Calculated properties

amorphous TiO2 with 4.1 OH/nm², reaction C5H13O2Si* + H2 → C5H14O2Si + H* at a full inhibitor layer of trimethoxy(propyl)silane (bound by Si(nPr)(OMe)3 + H* → SiC5H13O2* + CH4O; 2.0 per nm²), in-plane cell area 1.46 nm², pressure of the gas 10 Pa; transition-state theory on ωB97M-V//r2SCAN+rVV10 (remark: r2SCAN+rVV10 missed its lab check on layers' densities and losses; one patch of a glass that a learned potential made; the loss may only thin the layer); lg(r_net / s⁻¹) per site, competing pathways excluded, T = 150 °C -25.6; lg(r_net / s⁻¹) per site, competing pathways excluded, T = 250 °C -20.2; lg(r_net / s⁻¹) per site, competing pathways excluded, T = 350 °C -16.5; lg(r_net / s⁻¹) per site, competing pathways excluded, T = 450 °C -13.9
amorphous Al2O3 with 7.2 OH/nm², reaction O-H* + AsH3 → O-AsH2* + H2, in-plane cell area 1.11 nm², pressure of the gas 10 Pa; transition-state theory on ωB97M-V//r2SCAN+rVV10 (remark: r2SCAN+rVV10 missed its lab check on sticking probabilities; a lower path may exist; a product has no bond to the surface, and might desorb; includes a surface proton's move; one patch of a glass that a learned potential made; the slab has a lower form); lg(r_net / s⁻¹) per site, competing pathways excluded, T = 150 °C -20.6; lg(r_net / s⁻¹) per site, competing pathways excluded, T = 250 °C -16.6; lg(r_net / s⁻¹) per site, competing pathways excluded, T = 350 °C -13.9; lg(r_net / s⁻¹) per site, competing pathways excluded, T = 450 °C -11.9
amorphous SiO2 with 4.1 OH per nm², reaction O-H* + Hf(NMe2)4 → O-Hf(NMe2)3* + HNMe2 (Hf(NMe2)4 = tetrakis(dimethylamido)hafnium) at a full inhibitor layer of 2,2,6,6-tetramethyl-3,5-heptanedione (enol) (bound by Hthd + OH* → C11H19O2* + H2O; 1.4 per nm²), less one molecule per cell,, 1.45 nm² cell, gas at 10 Pa; transition-state theory on HSE06-D3(BJ)//r2SCAN+rVV10 (remark: not checked against measurements; from a constrained structure, not a true saddle; one patch of a glass that a learned potential made; other bonds change too; the slab has a lower form; with estimated vibrations); lg(r_net / s⁻¹) per site, competing pathways excluded, T = 150 °C 4.1; lg(r_net / s⁻¹) per site, competing pathways excluded, T = 250 °C 3.2; lg(r_net / s⁻¹) per site, competing pathways excluded, T = 350 °C 1.9
hydrogen-passivated Si0.5Ge0.5(100)-(2×1) surface with a single H on every dimer atom, reaction PH3 → PH2* + H* (opening one of the surface's Si-Ge bonds), in-plane cell area 1.22 nm², pressure of the gas 10 Pa; transition-state theory on HSE06-D3(BJ)//r2SCAN+rVV10 (remark: r2SCAN+rVV10 missed its lab check on sticking probabilities; one random arrangement of the alloy; the product can fall back, so it assumes a further step that takes 1 s); lg(r_net / s⁻¹) per site, competing pathways excluded, T = 150 °C -14.2; lg(r_net / s⁻¹) per site, competing pathways excluded, T = 250 °C -11.3; lg(r_net / s⁻¹) per site, competing pathways excluded, T = 350 °C -9.4; lg(r_net / s⁻¹) per site, competing pathways excluded, T = 450 °C -9.1